Computed values

LiNbRhGa (space group No. 216) by DFT (PBEsol) → hole mass (harmonic mean over directions) 0.255 m_e, shear modulus (Hill average) 82.75 GPa, Young's modulus (Hill average) 213.2 GPa, elastic constant C11 229.7 GPa, elastic constant C12 137.2 GPa
Sn4PbSeTe4 (space group R3m) by r2SCAN+rVV10 (remark: doubtful: the gap is so narrow that the bands may be inverted) → hole mass (harmonic mean over directions) 0.055 m_e
CsBiS2 (space group No. 160) by r2SCAN meta-GGA → hole mass (harmonic mean over directions) 1.634 m_e
BiGaTe3 (space group No. 36) by r2SCAN+rVV10 → hole mass (harmonic mean over directions) 0.643 m_e
Na2LiRhH6 (space group No. 164) by AM05 → hole mass (harmonic mean over directions) 1.518 m_e, shear modulus (Hill average) 13.96 GPa, Young's modulus (Hill average) 33.59 GPa, elastic constant C11 48.46 GPa, elastic constant C12 9.41 GPa
CsScCdBr6 (space group No. 149) by mBEEF (remark: doubtful) → hole mass (harmonic mean over directions) 7.310 m_e
Mg3Zn3HfO8 (space group No. 12) by DFT (PBEsol) (remark: doubtful) → hole mass (harmonic mean over directions) 0.840 m_e
Mg2TaN3 (space group No. 15) by DFT-LDA → hole mass (harmonic mean over directions) 0.610 m_e
Zn2CdSe2Te (space group No. 36) by r2SCAN meta-GGA → hole mass (harmonic mean over directions) 0.291 m_e
Ca2AlNO2 (space group No. 36) by r2SCAN meta-GGA (remark: doubtful) → hole mass (harmonic mean over directions) 4.407 m_e
ordered NaBeAs0.25P0.75 (space group No. 44) by DFT (PBEsol) → hole mass (harmonic mean over directions) 0.388 m_e, shear modulus (Hill average) 39.20 GPa, Young's modulus (Hill average) 93.82 GPa, highest zone-centre vibration of the computed cell 665.3 cm⁻¹, energy of mixing from NaBeP and NaBeAs in the P63/mmc structure 3.233 meV/atom, Poisson's ratio (Hill average) 0.197
TaNbCo2Si2 (space group P-4m2) by r2SCAN meta-GGA (remark: doubtful) → hole mass (harmonic mean over directions) 0.604 m_e
ordered AlP0.875As0.125 (space group No. 160) by r2SCAN+D4 → hole mass (harmonic mean over directions) 0.436 m_e
In2AlGaTe6 (space group P1) by PBEsol+D3(BJ) → hole mass (harmonic mean over directions) 0.205 m_e
MgZnGeO4 (space group No. 74) by AK13 → hole mass (harmonic mean over directions) 1.110 m_e
ScInWO6 (space group No. 163) by r2SCAN+D3(BJ)-ATM (remark: doubtful) → hole mass (harmonic mean over directions) 1.987 m_e